With DFT-PBEsol, we obtain for the (001) MoNi5Pt6 surface (space group Immm, #71) (11.4 Å film) a workfunction of 5.27 eV. With WC, we obtain for the (100) surface of Zr3Nb2N5 (space group C2/m) (13.8 Å film) a workfunction of 4.21 eV. With DFT-PBEsol, we obtain for a (110) slab of MoNbTaW (about 9 Å thick, with Ru for the outermost Mo) a workfunction of 4.57 eV. With DFT-r2SCAN, we obtain for the (101) Sb2Ti5Zn surface (space group I4/mcm, #140) (4.6 Å film) a workfunction of 3.88 eV. With DFT-HSE06, we obtain for the (100) CaFeGe2Ir surface (space group I-4m2, #119) (6.1 Å film) a workfunction of 3.94 eV. Calculations on the (10-10) surface of Y3AuAl3Si2 (space group P-62m) (17.9 Å film) with DFT-PBEsol yield a workfunction of 2.90 eV. With r2SCAN+SOC, we obtain for the (11-20) SrZn2 surface (space group P6/mmm, #191) (11.1 Å film) a workfunction of 3.05 eV. Calculations on the (110) surface of HfZr2Zn3 (space group P4/mmm) (11.6 Å film) with mBEEF yield a workfunction of 4.16 eV. Calculations on the (110) CoCrMn2 surface (space group P4/mmm, #123) (4.0 Å film) with PBEsol+SOC (remark: doubtful) yield a workfunction of 4.77 eV. Calculations on the (110) Ag3Pd5 surface (space group Fmmm, #69) (9.1 Å film) with DFT-HSE06 yield a workfunction of 4.98 eV. Calculations on the (11-20) AuBi2Pt surface (space group R-3m, #166) (4.0 Å film) with DFT-PBEsol yield a workfunction of 4.11 eV. With mBEEF, we obtain for P substituting for Se (site 4 of 4) in a sheet of Zr3TaSe8 (12.5% P) (remark: doubtful) a workfunction of 6.00 eV. Calculations on the (101) CuGaHf4 surface (space group P4/mcc, #124) (8.1 Å film) with DFT-r2SCAN yield a workfunction of 3.72 eV. With DFT-PBEsol, we obtain for the (001) HfIn6Zr5 surface (space group Immm, #71) (13.2 Å film) a workfunction of 3.95 eV. With DFT-HSE06, we obtain for the (100) surface of Ni5Ga2Si (space group I4/mmm) (7.3 Å film) (remark: doubtful) a workfunction of 4.80 eV. With vdW-DF3-opt1, we obtain for the (110) surface of Ta2Nb2Ru (space group I4/mmm) (4.5 Å film) a workfunction of 4.60 eV. With DFT-PBEsol, we obtain for a (101) slab of Co2MoTi3 (about 9 Å thick ({310} on the underlying cubic axes)) a workfunction of 4.19 eV. Calculations on the (110) Cu2InMg surface (space group Fm-3m, #225) (11.1 Å film) with DFT-HSE06 yield a workfunction of 4.18 eV. Calculations on a (11-20) slab of CuPY (about 8 Å thick (on the ordered crystal's own axes), with Co for the outermost Cu) with HISS (remark: doubtful) yield a workfunction of 3.72 eV. With r2SCAN+SOC, we obtain for the (10-10) Ag7Au2 surface (space group P-62m, #189) (20.6 Å film) a workfunction of 4.53 eV. Calculations on the (110) AuGa surface (space group Pnma, #62) (9.3 Å film) with DFT-HSE06 yield a workfunction of 4.33 eV. Calculations on the (001) AuLaPd2 surface (space group Pmma, #51) (6.8 Å film) with DFT-PBEsol yield a workfunction of 3.83 eV. With DFT-HSE06, we obtain for the (110) AuHf2Ta surface (space group P4/mmm, #123) (7.1 Å film) a workfunction of 4.23 eV. Calculations on the (100) K2NiF4-type O4RuSr2 surface (7.7 Å film) with DFT-r2SCAN yield a workfunction of 3.12 eV. With DFT-PBEsol, we obtain for a neutral Sn vacancy in a sheet of SnPtO4 (36-atom cell) (remark: doubtful) a workfunction of 7.34 eV. With r2SCAN+SOC, we obtain for the (100) AuPSr surface (space group I-4m2, #119) (4.3 Å film) a workfunction of 2.68 eV. Calculations on the (110) surface of MgScHfFe (space group P4mm) (10.8 Å film) with HSE12+SOC yield a workfunction of 3.72 eV. With DFT-HSE06, we obtain for the (10-10) Cu3Ga2Sc surface (space group P63/mmc, #194) (10.7 Å film) a workfunction of 4.53 eV. With vdW-DF2, we obtain for the neutral V_{Sn} defect in a sheet of Cl6Cu2Sn (36-atom cell) a workfunction of 6.63 eV. Calculations on the (110) Al4Ru5Ti surface (space group P4/mmm, #123) (4.2 Å film) with DFT-r2SCAN yield a workfunction of 4.67 eV. Calculations on the (110) surface of Ta5VMo4 (space group P4/mmm) (4.5 Å film) with WC yield a workfunction of 4.27 eV. Calculations on the (10-10) Cl6K2Nb surface (space group P-3m1, #164) (11.9 Å film) with DFT (LDA) yield a workfunction of 3.93 eV.